Simulation summary

We ran DFT (r2SCAN) on Sc2Mg2Zr4Nb2Al9 [P-6m2] and found that its mass density is 4.41 g/cm3, its energy relative to competing phases is 29 meV/atom, its cohesion energy is 4.62 eV atom⁻¹ and its density of states at the Fermi level is 0.45 per eV per atom. We ran DFT (r2SCAN) on rhombohedral Sc2AsP [R-3m] and found that its volume is 20 Å³/atom. We ran hybrid DFT (HSE06) on orthorhombic Mg5ZnN4 [Pmmn] and found that its enthalpy of formation is -0.6 eV atom⁻¹. We ran DFT (r2SCAN) on tetragonal Mg2Pt7Au (001) [P4/mmm] and found that its surface energy is 1.3 J m-2.